1. gas-phase reaction Hf(CH3O)3Cp + cyclo[NHSiH2NHSiH2] → Hf(NHSiH2NHSiH2OCH3)(CH3O)2Cp, second reactant: a molecular model of a silazane ring of two Si; surface modeled: silicon nitride: ωB97X-D3(BJ) (remark: a structure keeps a stray imaginary mode) r(Si-N) for the reacting bond of reactant 2 1.73 Å, Mayer bond order of the second reactant's reacting silicon–nitrogen bond 1.05, q(Si) (Hirshfeld, reacting atom of reactant 2) 0.42 e
2. monoclinic zirconia, substitutional lanthanum on the zirconium site paired with an oxygen vacancy, charge +2, spin 1/2, on the O site with 3 Zr at a mean 2.09 Å, about C1 symmetry: DD-PBE0 on HSE06 geometries sum of La atomic spin populations 0.00 electrons, sum of O atomic spin populations 1.04 electrons, sum of Zr atomic spin populations -0.04 electrons
3. cubic tungsten [Im-3m], randomly distributed Ar_W substitutional defects, 6.0 per 100 lattice sites: DFT-PBEsol DOS at E_F 0.49 states/(eV atom)
4. reaction Al(hfac)(CH3)2* → Al(CH3)2* + hfac* on Al/Cu-terminated η2-CuAl(001) (axes b < c < a), hfac: hexafluoroacetylacetonate: r2SCAN+rVV10//rev-vdW-DF2 (remark: the same calculation in rev-vdW-DF2 missed its lab check; the path may rise further; a lower path, on which other bonds change too, may exist; only an estimate, as no saddle converged) barrier height from the adsorbed reactant to the transition state 1.12 eV, saddle-point energy with respect to the gaseous reactant -1.93 eV
5. alpha-Ga2O3 [R-3c], Ni on Ga's site, charge -1, 2 unpaired electrons, no free-carrier scattering, averaged over directions: HSE06 (partly with r2SCAN force constants) + T-matrix and Boltzmann transport (remark: the same calculation in r2SCAN missed its lab check on dopants that give free carriers; the defect's scattering is probably a little low; leaves out scattering by the defect's spin or reorientation) concentration of defects at which the phonon thermal conductivity at 300 K falls by 10% 8.2e+20 cm⁻³
6. surface reaction AlCl(ads) → Al(ads) + Cl(ads) on Rh(100): r2SCAN+rVV10//rev-vdW-DF2 (remark: this method puts whole depositions too far uphill) energy of reaction with all species adsorbed separately -0.02 eV
7. tetragonal strontium titanate [I4/mcm], substitutional silver on the titanium site, charge 0, spin 1/2, about C1 symmetry, nucleus: Ag with 6 O at 1.97 to 2.11 Å, part of the defect and with the most spin: PBEsol on HSE06 geometries (remark: this charge is never the stable one; some of the distortion may be the host's own) spin density integrated over the atom's Voronoi cell 0.336 electrons
8. anatase TiO2(001) fluorinated with 4.7 terminal F nm⁻², with 3.1 O nm⁻² each exchanged for 2 F, removal of one surface atom as TiF4(g), 1.28 nm² cell: RPBE//r2SCAN+rVV10 (remark: not checked against measurements; a rebuilt layer, which a real surface needn't reach; an upper bound) ΔE_rem (minimum over sites found, any ligands supplied by the surface) 0.90 eV